Cs3In2PuBr9 in C2/m, no. 12
functional: r²SCAN+rVV10
In–Br nearest-neighbor distance: 2.83 Å
Pu–Br nearest-neighbor distance: 2.86 Å
Cs–Br nearest-neighbor distance: 3.64 Å

Ba4Ir2CuZn in P-6m2, no. 187
functional: r²SCAN+rVV10
modulus of the zinc nuclear quadrupole coupling e²Qq/h: 29.0 MHz
highest Zn NQR frequency: 8.71 MHz

AuSi in C2/m, no. 12
functional: r2SCAN meta-GGA
mean atoms-in-molecules (AIM) basin volume for Au: 23.7 Å³
mean atoms-in-molecules (AIM) basin volume for Si: 14.0 Å³

Zr3Zn2Ga4 in C2/m, no. 12
functional: r2SCAN meta-GGA
Vzz(Zn): 3.56 ×10²¹ V/m²
EFG asymmetry (Zn): 0.12
modulus of the zinc nuclear quadrupole coupling e²Qq/h: 10.5 MHz
highest Zn NQR frequency: 3.14 MHz

Pu2OBr3 in C2/m
functional: HSE06 hybrid DFT
theoretical minimum direct band gap: 0.92 eV

BaSr3Pu2N6 in C2/m
functional: r2SCAN meta-GGA
V/N: 17.8 Å3/atom

Rb2TeOF4 in Cmcm, no. 63
functional: r²SCAN shifted to the HSE06 gap
refractive index na at 589 nm: 1.60
refractive index nb at 589 nm: 1.58
nc(589 nm): 1.59

SrNiPdZn in R3m, no. 160
functional: r2SCAN meta-GGA
per-atom electron population of the occupied Ni(3d) states: 9.1
occupied Ni 3d band center relative to the Fermi level: -1.26 eV
per-atom electron population of the occupied Pd(4d) states: 9.6
occupied Pd 4d band center relative to the Fermi level: -3.19 eV
per-atom electron population of the occupied Zn(3d) states: 10
occupied Zn 3d band center relative to the Fermi level: -7.19 eV

WAl6Ge in Pm-3
functional: r2SCAN meta-GGA
D(EF) with spin-orbit interaction: 0.32 per eV per atom

SrScPt2Al in I-4m2, no. 119
functional: r2SCAN meta-GGA
imaginary dielectric function ε2 (interband only) at 0.5 eV: 62
imaginary dielectric function ε2 (interband only) at 0.75 eV: 21
imaginary dielectric function ε2 (interband only) at 1 eV: 20
imaginary dielectric function ε2 (interband only) at 1.25 eV: 19
imaginary dielectric function ε2 (interband only) at 1.5 eV: 18
imaginary dielectric function ε2 (interband only) at 2 eV: 12

ZrTaGe2Sb2 in P4mm, no. 99
functional: r2SCAN meta-GGA
remark: metallic, and in good metals electrons carry most of the heat
B/G ratio: 1.46
longitudinal wave speed cL: 5.02 km/s
shear-wave speed cs: 3.00 km/s
average sound velocity: 3.32 km/s
Debye temperature: 364 K
minimum phonon thermal conductivity: 0.83 W/m-K

Ba2SrGa2Al3 in P63/mmc, no. 194
functional: r2SCAN meta-GGA
plasma energy: 2.91 eV
Fermi-surface rms average of vF: 4.48 ×10⁵ m/s
product of resistivity and mean free path: 27.1 ×10⁻¹⁶ Ω m²
ħω_p,min: 2.84 eV
largest principal value of ωp: 2.95 eV
ρλ along the most favorable axis: 26.8 ×10⁻¹⁶ Ω m²